Calculated properties

rhombohedral ZrBaP2 [R-3m], (11-20) face, slab thickness = 5.9 Å; DFT (r2SCAN); density of states within about 0.2 eV of the Fermi energy 0.496 states/eV per atom
In3PdIr2Mg3, slab cut parallel to the (10-10) plane, around 13 Å in thickness, indices relative to the ordered structure's axes, outermost In exchanged for Hg; hybrid DFT (HSE06); density of states within about 0.2 eV of the Fermi energy 0.357 states/eV per atom
orthorhombic AlPt6Mg5 [Immm], (001) face, slab thickness = 18.7 Å; hybrid DFT (HSE06); density of states within about 0.2 eV of the Fermi energy 0.273 states/eV per atom
tetragonal NiSr2H5 [I4mm], (100) face, slab thickness = 5.2 Å; r²SCAN+rVV10; density of states within about 0.2 eV of the Fermi energy 0.400 states/eV per atom